According to r2SCAN+U, Li2VO2F in C2/m has a maximum local magnetic moment of 1.47 μ_B, a magnetization of 0.00 T and an energy change from FM to the most stable non-FM ordering of -57 meV per magnetic atom. According to r2SCAN, Mn3BiSb2 in Cmcm has a maximum local magnetic moment of 3.97 μ_B, a magnetization of 0.98 T, an absolute spin polarisation at the Fermi level of 8 % and an energy change from FM to the most stable non-FM ordering of 81 meV per magnetic atom.